Q: What does HSE06+D3 give for C1 F2 Sc2 (P-3m1)?
A: The lattice parameter a is 3.281 Å, the ρ is 3.683 g/cm³, the mean nearest-neighbour distance is 2.211 Å and the mean spacing of neighbouring layers is 6.768 Å.

Task: estimate the DFT (r2SCAN) result for cobalt at the rhodium position (Co_Rh) (site 2 of 2) in Rh1 Ru3 (P-6m2) (with 16.7% cobalt).
Answer: lattice parameter a 2.700 Å, cell length c 25.56 Å, average nearest-neighbor distance at the 12-coordinate dopant site 2.622 Å and ΔV/V (per-atom volumes) -0.742 %

Q: What does DFT (PBEsol) give for Ag1 S2 Y1 (Pnma)?
A: The lattice parameter a is 13.31 Å, the b is 4.029 Å and the cell length c is 6.511 Å.

Q: What does DFT (r2SCAN) give for iron at the magnesium position (Fe_Mg) in karrooite (magnesium dititanate) (Cmcm) (on 1 of 6 sublattice sites)?
A: The lattice parameter a is 3.733 Å, the b is 9.720 Å, the cell length c is 10.02 Å, the average nearest-neighbor distance at the 6-coordinate dopant site is 2.100 Å and the ΔV/V (per-atom volumes) is 0.173 %.